First-principles data

formula, space group, system, functional, e²qQ/h for ⁶⁹Ga [MHz], site spin magnetisation (Voronoi-cell integration) [electrons]
wurtzite GaN, P63mc, "B on Ga's site next to Li on Ga's site, charge -1, spin 1/2, about C1 symmetry, nucleus: Ga with 4 N at 1.93 to 2.00 Å, 4.38 Å from the atom with the most spin", PBEsol on HSE06 geometries, 8.76, 0.013